Computed values

yttrium gold sulfide (Y4AuS3) in Cmmm by DFT-r2SCAN => distance between the nearest yttrium and sulfur atoms 2.79 Å, distance between the nearest yttrium and gold atoms 2.84 Å
InVO4-I by DFT-r2SCAN => b-axis hole effective mass 2.3 m_e, hole mass 4° off the a-axis 2.8 m_e, effective hole mass along a direction tilted 4° from the normal to the a–b plane 14 m_e